{"formula": "MnRhAu2", "sg": "P4/mmm", "xc": "r2SCAN + SOC", "MAE density [MJ/m³]": 0.059, "magnetocrystalline anisotropy (MCA) [meV per magnetic atom]": 0.023}
{"formula": "MnPt6Sb", "sg": "P4/mmm", "xc": "r2SCAN + SOC", "MAE density [MJ/m³]": 3.27, "magnetocrystalline anisotropy (MCA) [meV per magnetic atom]": 2.6}
{"formula": "ScMnRu", "sg": "Imma", "xc": "r2SCAN + SOC", "MAE density [MJ/m³]": 1.99, "magnetocrystalline anisotropy (MCA) [meV per magnetic atom]": 0.60}
{"formula": "FePt12Cu3", "sg": "P4/mmm", "xc": "r2SCAN + SOC", "MAE density [MJ/m³]": -0.22, "magnetocrystalline anisotropy (MCA) [meV per magnetic atom]": -0.31}
{"formula": "CrIrPd2", "sg": "P4/mmm", "xc": "r2SCAN + SOC", "MAE density [MJ/m³]": -5.78, "magnetocrystalline anisotropy (MCA) [meV per magnetic atom]": -2.1}
{"formula": "V2Mn", "sg": "Cmcm", "xc": "r2SCAN + SOC", "MAE density [MJ/m³]": 0.016, "magnetocrystalline anisotropy (MCA) [meV per magnetic atom]": 0.0019}
{"formula": "InVF3", "sg": "C2/m", "xc": "r2SCAN + SOC", "MAE density [MJ/m³]": 0.024}
{"formula": "FeIr2", "sg": "Cmcm", "xc": "r2SCAN + SOC", "MAE density [MJ/m³]": 1.74, "magnetocrystalline anisotropy (MCA) [meV per magnetic atom]": 0.44}